DFT results

At the DFT-PBEsol level, CoPtSi2Sr2 (space group P-4m2, No. 115) shows a lowest zone-center optical phonon frequency (negative if imaginary) of 95.80 1/cm.
According to DFT (LDA), CSe2 (space group P42/mnm) (started as P42/mnm) (remark: doubtful: it relaxed to a cell whose proportions differ from the given one's by over 8%) has a relative total energy (Pbcn phase taken as zero) of 14.58 meV atom⁻¹.